Calculations on a pair made of B replacing Ga and Mn replacing Ga in GaN (charge 0, spin 2, about C1 symmetry, nucleus: Ga with 4 N at 1.93 to 1.99 Å, 3.12 Å from the atom with the most spin) with DD-PBE0 on HSE06 geometries yield a CQ(⁶⁹Ga) of -7.14 MHz and a Voronoi spin population of the atom of 0.010 electrons.